DFT results

HSE predicts that the Au_Si defect in diamond cubic silicon (Fd-3m) (charge +1, spin 1, about Cs symmetry, nucleus: Si with 4 Si at 2.35 to 2.36 Å, 5.91 Å from the atom with the most spin, mean of 3 alike) (remark: the ground state is unsure; the isotropic part lacks core polarization) has a weakest principal silicon-29 hyperfine coupling of -5.47 MHz, a ²⁹Si A-tensor principal component of second-largest magnitude of -5.78 MHz and a ²⁹Si A-tensor eigenvalue of greatest magnitude of -12.6 MHz.